formula & symmetry & case & method & remark & result \\
\hline
TiNi2In & Fm-3m & - & WC & - & electronic density of states near the Fermi level (within about 0.4 eV) 0.805 states/eV per atom \\
AlV6Sb & Pm-3 & neutral Al monovacancy, periodic cell with 32 atoms & PBEsol & - & electronic density of states near the Fermi level (within about 0.4 eV) 1.338 states/eV per atom; net μ_spin per cell 3.867 μB; largest atomic spin magnetic moment 0.170 μB \\
Ga6N3P2As & P1 & neutral Ga vacancy (site 5 of 6), 24-atom cell & PBEsol & - & electronic density of states near the Fermi level (within about 0.4 eV) 0.131 states/eV per atom \\
Sn2GeSi & P3m1 & P substituting for Si (next to 4 Sn), 1 in 8 & LDA & - & electronic density of states near the Fermi level (within about 0.4 eV) 0.184 states/eV per atom \\
TaZr2HfS8 & P3m1 & - & PBE+D3(BJ) & - & electronic density of states near the Fermi level (within about 0.4 eV) 0.209 states/eV per atom; mixing enthalpy with respect to P-3m1 HfZrS4 and P-3m1 ZrTaS4 7.906 meV/atom \\
Mo3NbS8 & Pmm2 & - & PBE+D3(BJ) & - & electronic density of states near the Fermi level (within about 0.4 eV) 0.239 states/eV per atom \\
MoTi2Si6 & C222 & - & PBE & - & electronic density of states near the Fermi level (within about 0.4 eV) 0.324 states/eV per atom \\
Pt2Co3Mn3 & P4mm & substitutional Au on the Pt site (next to 8 Co and 4 Mn), Au doping level: 25% & PBEsol & not the ground state & electronic density of states near the Fermi level (within about 0.4 eV) 1.081 states/eV per atom; spin polarization P close to the Fermi level -38.04 %; net μ_spin per cell 33.28 μB; largest atomic spin magnetic moment 3.541 μB \\